Crystal; Space group; Method; Mean atomic volume [Å^3/atom]
Fe4Li3P4; #99; r2SCAN meta-GGA; 15